First-principles data

At the r2SCAN+D3(BJ)-ATM level, Ca₂Ag₄Al₅ (Fmmm) shows an average DOS within approximately ±0.4 eV of the Fermi level of 0.291 states/eV per atom. According to optPBE-vdW, CV2 (P-3m1) has an average DOS within approximately ±0.4 eV of the Fermi level of 0.645 states/eV per atom. At the rSCAN level, W₂NbGe₂Si₄ (Fmm2) shows an average DOS within approximately ±0.4 eV of the Fermi level of 0.251 states/eV per atom. According to optB86b-vdW, tetragonal diplatinum silicide has an average DOS within approximately ±0.4 eV of the Fermi level of 0.285 states/eV per atom. According to hybrid DFT (HSE06), a neutral vacant N site (4-fold site) in Hf₄N₅ (I4/m) (supercell of 36 atoms) has an average DOS within approximately ±0.4 eV of the Fermi level of 0.198 states/eV per atom. According to hybrid DFT (HSE06), a neutral Ca-on-Sn antisite in Ca2ZnSn (P4/mmm) (32-atom cell) has an average DOS within approximately ±0.4 eV of the Fermi level of 0.331 states/eV per atom. According to HISS, Nb2MoN3 (P-6m2) has an average DOS within approximately ±0.4 eV of the Fermi level of 0.302 states/eV per atom. At the DFT-PBEsol level, an As dopant on a Se site in TiSnS₃Se (Imm2) (1 out of 6) shows an average DOS within approximately ±0.4 eV of the Fermi level of 0.258 states/eV per atom.